DFT results

Formula & Symmetry & Case & Theory & Result & measured \\
\hline
Cu$_{3}$VSeS$_{3}$ & R3m, rhombohedral & - & B3LYP & calculated E$_{gap}$ 2.33 eV & - \\
α-quartz silica & - & point defect $\mathrm{O_{i}}^{×}$, simulation box of 27 atoms & HSE06@PBE & calculated width of the largest electronic gap close to E$_{F}$ 7.125 eV; calculated HOMO-LUMO energy gap ΔE$_{HL}$ 7.125 eV & undoped SiO2 (quartz, P3121): band gap = 9.0 eV (approximate) \\
indium antimonide & - & (10$\bar{1}$0) slab, ~12 Å thick, outermost Sb replaced by Bi & PBEsol & VBM depth below vacuum 4.16 eV & - \\
PdInSn$_{2}$ & P$\bar{3}$m1, trigonal & (11$\bar{2}$0) face, film 8.9 angstroms in thickness & PBEsol & N(E) within ~0.2 eV of E$_{F}$ 0.516 states/eV per atom & - \\